DFT results

trigonal WMo3Se4Te4 (#156) / OFR2 / computed smallest direct gap: 0.505 eV
ZnAl2O4 (Cmcm) / DFT-HSE06 / cell parameter a: 2.778 angstrom / unit cell dimension b: 9.181 angstrom / unit cell dimension c: 9.469 angstrom / crystallographic density Dx: 5.043 g/cc / average nearest-neighbour interatomic distance: 1.904 angstrom; vs measured: ZnAl2O4 (gahnite, Fd-3m): density = 4.62 g/cm³
monoclinic titanium tungsten niobium carbide TiW2NbC2 (#6) / DFT-r2SCAN / volume: 12.9 Å³/atom
tetragonal LaPt2Zn2 intermetallic (#123) / vdW-DF3-opt2 / near-Fermi-level density of states (DOS, window half-width ≈ 0.2 eV): 0.467 states/eV per atom